DFT results

compound; system; functional; remark; E_rel of the parent crystal (reference: bulk monoclinic P21/c) [meV per cation]
unsupported 8-cation-layer (101) slab cleaved from ferroelectric o-Hf0.5Zr0.5O2 (Pca21); polar axis c, Hf and Zr in alternate planes, with 1 × (3 O replaced by 2 N) on each face per 37 Å² cell, faces named by its polarization as cut; r2SCAN+rVV10; not checked against measurements; 38.7
isolated HfO2(101) slab of 6 cation layers cleaved from the bulk polar orthorhombic Pmn21 phase; a × b × c = 3.4 × 5.1 × 3.8 Å for indexing, each face covered with 2 H2O per 26 Å² surface cell, faces identified by the polarization of the as-cut slab; r2SCAN on r2SCAN+rVV10 geometries; not checked against measurements; 125.0